Formula	System	Theory	Remark	O 1s binding energy shift in the initial-state approximation, relative to the O mean in the pristine film [eV]	Initial-state O 1s core-level binding energy shift relative to the same atom in the defect-free structure [eV]
indium gallium oxide (amorphous, 1 In per 5 Ga)	O atom (bonded to 3 Ga; 3.73 Å from the defect) at an O vacancy (charge +2; the missing O was bonded to 3 Ga; nearest metals Ga at 2.0 Å, Ga at 2.0 Å, Ga at 2.3 Å, Ga at 2.8 Å and Ga at 3.0 Å)	r²SCAN	not checked against measurements; a learned potential made the glass; without the cell's charged background, about 0.2 eV higher per unit of positive charge; with the core hole its sign may differ	-0.04	0.42
indium zinc oxide (amorphous, 1 In per 5 Zn)	O atom (bonded to 4 Zn; 3.73 Å from the defect) at interstitial H (charge -1; as H on metal; nearest metals In at 1.8 Å, Zn at 2.7 Å, In at 2.8 Å, Zn at 2.9 Å and Zn at 2.9 Å)	r²SCAN	not checked against measurements; a learned potential made the glass; usually not the lowest form at this charge; includes a lasting rearrangement of the glass; without the cell's charged background, about 0.2 eV higher per unit of positive charge; with the core hole its sign may differ	0.34	0.02
gallium zinc oxide (amorphous, 1 Ga per 5 Zn)	O atom (bonded to 4 Zn; 2.98 Å from the defect) at interstitial H (charge -1; as H on metal; nearest metals Zn at 1.6 Å, Zn at 1.7 Å, Zn at 3.1 Å, Zn at 3.5 Å and Ga at 3.5 Å)	r²SCAN	not checked against measurements; a learned potential made the glass; usually not the lowest form at this charge; includes a lasting rearrangement of the glass; without the cell's charged background, about 0.2 eV higher per unit of positive charge; with the core hole its sign may differ	-0.14	-0.28
amorphous mixed oxide of indium, gallium and zinc in the atomic proportions 1:4:1	O atom (bonded to 2 Ga and 1 Zn; 3.13 Å from the defect) at an O vacancy (charge 0; the missing O was bonded to 1 Ga and 2 Zn; nearest metals Zn at 1.5 Å, Ga at 1.7 Å, Zn at 1.9 Å, Ga at 3.2 Å and In at 3.6 Å)	r²SCAN	not checked against measurements; a learned potential made the glass; includes a lasting rearrangement of the glass; with the core hole its sign may differ	-0.16	0.05
indium zinc oxide (amorphous, 1 In per 1 Zn)	O atom (bonded to 1 In and 3 Zn; 2.57 Å from the defect) at interstitial H (charge -1; as H on metal; nearest metals In at 1.8 Å, In at 1.9 Å, Zn at 2.9 Å, Zn at 3.0 Å and Zn at 3.2 Å)	r²SCAN	not checked against measurements; a learned potential made the glass; usually not the lowest form at this charge; without the cell's charged background, about 0.2 eV higher per unit of positive charge; with the core hole its sign may differ	-0.13	-0.40
indium gallium oxide (amorphous, 1 In per 2 Ga)	O atom (bonded to 3 In and 1 Ga; to 2 In and 1 Ga without the defect; 2.49 Å from the defect) at interstitial H (charge -1; as H on metal; nearest metals Ga at 1.7 Å, In at 2.1 Å, Ga at 2.5 Å, Ga at 3.1 Å and Ga at 3.4 Å)	r²SCAN	not checked against measurements; a learned potential made the glass; usually not the lowest form at this charge; without the cell's charged background, about 0.2 eV higher per unit of positive charge; with the core hole its sign may differ	-0.18	-0.13
amorphous In-Ga-Zn oxide (In:Ga:Zn = 3:1:2)	O atom (bonded to 3 In and 2 Zn; 3.73 Å from the defect) at interstitial H (charge -1; as a hydroxyl; nearest metals Zn at 2.6 Å, In at 2.8 Å, Ga at 2.8 Å, In at 2.8 Å and Zn at 2.9 Å)	r²SCAN	not checked against measurements; a learned potential made the glass; it may ionize in a larger cell; metals trap two of the electrons, and in HSE06 such forms are almost never as stable as charge +1; without the cell's charged background, about 0.2 eV higher per unit of positive charge; with the core hole its sign may differ	0.36	0.22
amorphous mixed oxide of indium, gallium and zinc in the atomic proportions 2:3:1	O atom (bonded to 3 In; 3.58 Å from the defect) at an O vacancy holding one H (charge -1; as H on metal; the missing O was bonded to 2 In and 1 Ga; nearest metals In at 1.6 Å, Ga at 2.4 Å, In at 2.4 Å, Ga at 2.8 Å and Zn at 3.1 Å)	r²SCAN	not checked against measurements; a learned potential made the glass; metals trap two of the electrons, and in HSE06 such forms are almost never as stable as charge +1; without the cell's charged background, about 0.2 eV higher per unit of positive charge; with the core hole its sign may differ	-0.59	-0.20
amorphous Ga-Zn oxide (Ga:Zn = 5:1)	O atom (bonded to 3 Ga; 2.75 Å from the defect) at an O vacancy (charge +2; the missing O was bonded to 3 Ga; nearest metals Ga at 1.7 Å, Ga at 2.4 Å, Ga at 2.7 Å, Ga at 2.9 Å and Ga at 3.2 Å)	r²SCAN	not checked against measurements; a learned potential made the glass; without the cell's charged background, about 0.2 eV higher per unit of positive charge; with the core hole its sign may differ	0.14	0.32
amorphous In-Ga-Zn oxide (In:Ga:Zn = 5:1:6)	O atom (bonded to 1 In and 3 Zn; 2.40 Å from the defect) at an O vacancy with one H 2.4 Å away (charge -1; as H on metal; the missing O was bonded to 1 In and 2 Zn; the metals nearest to the vacant site are Zn at 1.5 Å, Zn at 1.6 Å, In at 2.4 Å, Zn at 2.8 Å and Zn at 2.9 Å)	r²SCAN	not checked against measurements; a learned potential made the glass; it may ionize in a larger cell; metals trap two of the electrons, and in HSE06 such forms are almost never as stable as charge +1; without the cell's charged background, about 0.2 eV higher per unit of positive charge; with the core hole its sign may differ	-0.10	-0.22
indium gallium oxide (amorphous, 2 In per 1 Ga)	O atom (bonded to 3 In and 1 Ga; to 2 In and 1 Ga without the defect; 3.13 Å from the defect) at an O vacancy (charge 0; the missing O was bonded to 1 In and 2 Ga; nearest metals In at 1.5 Å, Ga at 1.9 Å, In at 3.2 Å, Ga at 3.2 Å and Ga at 3.4 Å)	r²SCAN	not checked against measurements; a learned potential made the glass; includes a lasting rearrangement of the glass; with the core hole its sign may differ	0.17	0.12
amorphous In-Ga oxide (In:Ga = 1:1)	O atom (bonded to 1 In and 2 Ga; 3.89 Å from the defect) at interstitial H (charge +1; as a hydroxyl; nearest metals In at 2.7 Å, In at 2.7 Å, In at 2.8 Å, Ga at 3.0 Å and Ga at 3.4 Å)	r²SCAN	not checked against measurements; a learned potential made the glass; without the cell's charged background, about 0.2 eV higher per unit of positive charge; with the core hole its sign may differ	0.46	0.06
indium zinc oxide (amorphous, 2 In per 1 Zn)	O atom (bonded to 3 In; 3.25 Å from the defect) at interstitial H (charge -1; as a hydroxyl; nearest metals Zn at 2.5 Å, Zn at 2.6 Å, In at 2.7 Å, In at 2.8 Å and In at 2.9 Å)	r²SCAN	not checked against measurements; a learned potential made the glass; metals trap two of the electrons, and in HSE06 such forms are almost never as stable as charge +1; includes a lasting rearrangement of the glass; without the cell's charged background, about 0.2 eV higher per unit of positive charge; with the core hole its sign may differ	-0.12	-0.07
indium zinc oxide (amorphous, 5 In per 1 Zn)	O atom (bonded to 3 In and 1 Zn; 2.91 Å from the defect) at an O vacancy (charge +2; the missing O was bonded to 3 In; nearest metals In at 2.3 Å, In at 2.5 Å, In at 3.0 Å, In at 3.6 Å and In at 3.7 Å)	r²SCAN	not checked against measurements; a learned potential made the glass; includes a lasting rearrangement of the glass; without the cell's charged background, about 0.2 eV higher per unit of positive charge; with the core hole its sign may differ	-0.16	0.09
gallium zinc oxide (amorphous, 1 Ga per 1 Zn)	O atom (bonded to 3 Ga; 3.59 Å from the defect) at interstitial H (charge -1; as H on metal; nearest metals Zn at 1.6 Å, Zn at 1.8 Å, Ga at 3.1 Å, Ga at 3.1 Å and Zn at 3.3 Å)	r²SCAN	not checked against measurements; a learned potential made the glass; usually not the lowest form at this charge; without the cell's charged background, about 0.2 eV higher per unit of positive charge; with the core hole its sign may differ	0.27	0.12
amorphous mixed oxide of indium, gallium and zinc in the atomic proportions 1:3:6	O atom (bonded to 1 Ga and 2 Zn; 2.95 Å from the defect) at an O vacancy (charge +2; the missing O was bonded to 1 Ga and 2 Zn; nearest metals Zn at 1.8 Å, Ga at 2.4 Å, Zn at 2.5 Å, Zn at 2.7 Å and Ga at 2.8 Å)	r²SCAN	not checked against measurements; a learned potential made the glass; includes a lasting rearrangement of the glass; without the cell's charged background, about 0.2 eV higher per unit of positive charge; with the core hole its sign may differ	-0.16	0.45
amorphous InGaZnO4 quenched at 3 K/ps	O atom (bonded to 1 In and 2 Ga; to 2 Ga and 1 Zn without the defect; 2.04 Å from the defect) at an O vacancy (charge +2; the missing O was bonded to 2 Ga and 2 Zn; nearest metals Ga at 2.1 Å, Zn at 2.2 Å, Zn at 2.3 Å, Ga at 2.4 Å and In at 3.4 Å)	r²SCAN	not checked against measurements; a learned potential made the glass; without the cell's charged background, about 0.2 eV higher per unit of positive charge; with the core hole its sign may differ	0.01	0.32
amorphous mixed oxide of indium, gallium and zinc in the atomic proportions 1:1:2	O atom (bonded to 1 Ga and 3 Zn; 2.92 Å from the defect) at an O vacancy holding one H (charge +1; as H on metal; the missing O was bonded to 2 Ga and 1 Zn; nearest metals Ga at 1.8 Å, Zn at 2.2 Å, Ga at 2.9 Å, Zn at 3.1 Å and Zn at 3.2 Å)	r²SCAN	not checked against measurements; a learned potential made the glass; includes a lasting rearrangement of the glass; without the cell's charged background, about 0.2 eV higher per unit of positive charge; with the core hole its sign may differ	0.32	0.17
amorphous mixed oxide of indium, gallium and zinc in the atomic proportions 10:1:1	O atom (bonded to 4 In; 3.76 Å from the defect) at an O vacancy (charge +2; the missing O was bonded to 2 In and 1 Zn; nearest metals Zn at 2.2 Å, In at 2.3 Å, In at 2.9 Å, Ga at 3.0 Å and In at 3.6 Å)	r²SCAN	not checked against measurements; a learned potential made the glass; without the cell's charged background, about 0.2 eV higher per unit of positive charge; with the core hole its sign may differ	0.75	0.15
gallium zinc oxide (amorphous, 2 Ga per 1 Zn)	O atom (bonded to 2 Ga and 1 Zn; 3.00 Å from the defect) at an O vacancy (charge 0; the missing O was bonded to 2 Ga and 2 Zn; nearest metals Zn at 1.6 Å, Zn at 1.6 Å, Ga at 1.9 Å, Ga at 2.5 Å and Ga at 3.5 Å)	r²SCAN	not checked against measurements; a learned potential made the glass; with the core hole its sign may differ	0.06	-0.02
amorphous mixed oxide of indium, gallium and zinc in the atomic proportions 3:1:1	O atom (bonded to 1 In and 2 Ga; 2.80 Å from the defect) at an O vacancy with one H 3.4 Å away (charge -1; as H on metal; the missing O was bonded to 2 In, 1 Ga and 1 Zn; the metals nearest to the vacant site are In at 1.9 Å, In at 1.9 Å, In at 2.5 Å, Zn at 2.5 Å and Ga at 3.3 Å)	r²SCAN	not checked against measurements; a learned potential made the glass; metals trap two of the electrons, and in HSE06 such forms are almost never as stable as charge +1; without the cell's charged background, about 0.2 eV higher per unit of positive charge; with the core hole its sign may differ	0.00	-0.03
indium zinc oxide (amorphous, 1 In per 2 Zn)	O atom (bonded to 1 In and 3 Zn; 3.84 Å from the defect) at interstitial H (charge -1; as a hydroxyl; nearest metals Zn at 2.4 Å, In at 2.5 Å, Zn at 2.6 Å, In at 2.7 Å and Zn at 2.7 Å)	r²SCAN	not checked against measurements; a learned potential made the glass; it may ionize in a larger cell; metals trap two of the electrons, and in HSE06 such forms are almost never as stable as charge +1; without the cell's charged background, about 0.2 eV higher per unit of positive charge; with the core hole its sign may differ	0.18	0.01
indium zinc oxide (amorphous, 1 In per 3 Zn)	O atom (bonded to 1 In and 3 Zn; 3.05 Å from the defect) at interstitial H (charge -1; as a hydroxyl; nearest metals Zn at 2.3 Å, Zn at 2.5 Å, Zn at 2.7 Å, In at 2.7 Å and In at 2.7 Å)	r²SCAN	not checked against measurements; a learned potential made the glass; it may ionize in a larger cell; metals trap two of the electrons, and in HSE06 such forms are almost never as stable as charge +1; without the cell's charged background, about 0.2 eV higher per unit of positive charge; with the core hole its sign may differ	-0.33	0.00
amorphous mixed oxide of indium, gallium and zinc in the atomic proportions 1:2:1	O atom (bonded to 2 Ga and 1 Zn; 2.92 Å from the defect) at interstitial H (charge -1; as H on metal; nearest metals Ga at 1.5 Å, Ga at 2.6 Å, Ga at 2.8 Å, Ga at 3.4 Å and Zn at 3.4 Å)	r²SCAN	not checked against measurements; a learned potential made the glass; usually not the lowest form at this charge; includes a lasting rearrangement of the glass; without the cell's charged background, about 0.2 eV higher per unit of positive charge; with the core hole its sign may differ	-0.49	0.14